formula & system & theory & remark & ⁶⁷Zn quadrupolar coupling constant C_Q [MHz] & EFG asymmetry parameter η \\
\hline
amorphous InGaZnO$_4$ with a low mass density of 5.24 g cm⁻³ & Zn atom (bonded to 4 O; to 5 O without the defect; 2.43 Å from the defect) at an O vacancy (charge 0; the missing O was bonded to 1 In, 1 Ga and 2 Zn; nearest metals Ga at 1.5 Å, In at 1.9 Å, Zn at 2.4 Å, Zn at 2.5 Å and Zn at 3.6 Å) & DFT-r2SCAN & such values missed their lab check; a learned potential made the glass & -20.1 & 0.42 \\